Calculated properties

Q: What does MACE-MPA-0 (machine-learned potential) give for Nb5Cu2 (I4/mmm)?
A: The E_form is 0.02 eV per atom.